Calculated properties

We ran r2SCAN+rVV10 with HSE06 band edges on monolayer ZnPS3 stacked on monolayer GeS and found that its CBO (ZnPS3 relative to GeS) is -0.251 eV.
When the tetragonal SnO(001)/cubic Cu3TaS4(100) interface is calculated with r2SCAN+rVV10 with HSE06 band edges, the VBO (SnO relative to Cu3TaS4) is 1.08 eV and the CBO (SnO relative to Cu3TaS4) is -1.52 eV.
We ran r2SCAN+rVV10 on tetragonal BaWO4(001)/cubic ZnAl2O4(100) and found that its shortest interatomic distance across the interface is 1.87 Å and its interface dipole Δ is -2.02 eV.
We ran r2SCAN+rVV10 with HSE06 band edges on the cubic PtP2(100)/orthorhombic InGaN2(100) [wurtzite (11-20)] interface and found that its VBO (PtP2 relative to InGaN2) is 1.67 eV and its CBO (PtP2 relative to InGaN2) is 1.84 eV.